DFT results

| crystal | system | method | remark | ¹⁷O quadrupole coupling C_Q (eQV_zz/h) [MHz] | η (EFG) |
|---|---|---|---|---|---|
| non-crystalline InGaZnO₄ formed by cooling at 270 kelvin per picosecond | O atom (bonded to 1 In and 2 Ga at 1.89 to 2.14 Å), quenched sample no. 6, free of defects | r²SCAN | such values missed their lab check; a learned potential made the glass | 5.35 | 0.21 |